- Rb₂VCl₃F (Immm): mBEEF (remark: not the ground state) mh* (harmonic average over directions) 2.869 m_0, largest local magnetic moment (spin contribution) 2.699 μ_B
- Ba2TiSnO6 (Fm-3m): HSE06 volume per atom 13.3 Å^3/atom